Al1 Cu1 F5 (C2/c); r2SCAN+U+rVV10, with HSE06's ε∞; wavenumber of the highest vibrational mode at the Brillouin zone center with TO–LO splitting 806 cm-1; combined spectral width of the hyperbolic regions 391 cm-1